DFT results

Q: What does r²SCAN+rVV10 give for the band of the wag of SiH2 bonded to two Si (mixed with the bend of SiH bonded to Cl and two Si; one mode per cell) at the reacting site before the step Cl* + H* → HCl(g) (with one atom from each of two neighbouring top atoms that aren't dimerised (SiH-Cl and SiH-H); each site atom also has an outer H) on Si(001)-2×1 with adsorbed H on all spectator sites (2.4 nm² cell) (remark: not checked against measurements; this method's intensities are noisy on Si and Ge, and weak ones by twofold or more)?
A: The surface-normal component of the infrared intensity per cell is 0.1 km/mol.

Task: estimate the DFT-PBEsol result for the band of the rock of CH3 bonded to Si (mixed with the bend of OH bonded to Si; antisymmetric Si-C stretch of CH3 bonded to Si; the highest in wavenumber of 3 such; 14 modes per cell) on (101) face of α-cristobalite SiO2 bearing 2.4 –OSi(CH3)3 and 2.4 –OH groups per square nanometer (1.6 nm² cell) (remark: not checked against measurements; one of several forms of this termination).
Answer: surface-normal component of the infrared intensity per cell 270 km/mol

Task: estimate the rev-vdW-DF2 result for the band of the twist of NH2 bonded to Hf and Si (mixed with the wag of NH2 bonded to Hf and Si; 2 modes per cell) at the reacting site before the step N-HfCl3* + NH3 → N-HfCl2(NH2)* + HCl (earlier: HfCl4 binds at N-H and loses Cl as HCl) on β-Si3N4(0001) surface terminated with 6.0 NH2 and 6.0 NH per nm² (1.5 nm² cell) (remark: not checked against measurements).
Answer: surface-normal component of the infrared intensity per cell 12 km/mol